Crystal	Case	Theory	Remark	Shortest Ni–Al bond length between adsorbate and surface [Å]	Shortest O–Al bond length between adsorbate and surface [Å]	Ni-C bond length of the adsorbed species [Å]	d_max(C-C) within the adsorbate [Å]	r_max(C–O), adsorbate-internal bonds [Å]
Ni(acac) adsorbed on Al/Ni-terminated NiAl(110) precovered with 12.8 Al per nm²	0.94 nm² cell, acac: acetylacetonate	rev-vdW-DF2	an adsorbed state may be short-lived	2.33	1.77	2.13	1.53	1.42